Calculated properties

Calculations on LaNi₂Al₃ (Cmcm) with DFT-r2SCAN yield a lightness in the CIE L*a*b* color space of 78, an a* (CIELAB colour) of -5, a b* of 3 and a C* of 6. With DFT-r2SCAN, we obtain for LaNi2SnSb (P4/nmm) a bare plasma frequency ωpl of 4.32 eV, an RMS Fermi velocity of 5.44 ×10⁵ m/s, a ρ·λ of 15.2 ×10⁻¹⁶ Ω m², a smallest principal plasma frequency of 3.77 eV, a ħω_p (max) of 4.57 eV and a product of resistivity and electron mean free path along the most favourable axis of 13.4 ×10⁻¹⁶ Ω m². With r²SCAN+rVV10, we obtain for MgMnGa₄Se₈ (P4̄) a logarithmic volume derivative of the magnetic moment of 0.04 and a bulk modulus of 40.9 GPa. Calculations on LaUO2(CN2) (Cm) with DFT-r2SCAN yield an electron effective mass m* of 1.90 m_e. With DFT-r2SCAN, we obtain for NaPH₂ (sodium dihydrogen phosphide) (C2/c) a principal EFG component Vzz at the Na site of -0.61 ×10²¹ V/m², a Na-site field-gradient asymmetry parameter of 1, a magnitude of the Na quadrupole coupling constant of 1.52 MHz, a highest Na NQR frequency of 0.880 MHz, a principal EFG component Vzz at the P site of -11.5 ×10²¹ V/m² and a P-site field-gradient asymmetry parameter of 0.82. With r²SCAN+rVV10 shifted to the HSE06 gap, we obtain for RbAuBr₂ (R3̄m) a refractive index n (λ → ∞) of 1.61, an ion-clamped dielectric constant of 2.59, a RI at 589 nm of 1.64, a long-wavelength birefringence of 0.209, a birefringence Δn at 589 nm of 0.228 and a Vd of 31. With DFT-r2SCAN, we obtain for KAsOF₄ (P2₁/c) an elastic modulus c44 of 12.3 GPa, an elastic modulus c55 of 8.7 GPa, an elastic modulus c66 of 17.2 GPa, an elastic modulus c15 of -0.2 GPa, an elastic modulus c25 of -4.9 GPa and an elastic modulus c35 of 1.1 GPa. Calculations on W4Ir5Ga (P4/mmm) with DFT-r2SCAN yield a principal EFG component Vzz at the Ga site of -2.81 ×10²¹ V/m², a Ga-site field-gradient asymmetry parameter of 0.00, a magnitude of the Ga quadrupole coupling constant of 11.6 MHz and a highest Ga NQR frequency of 5.82 MHz.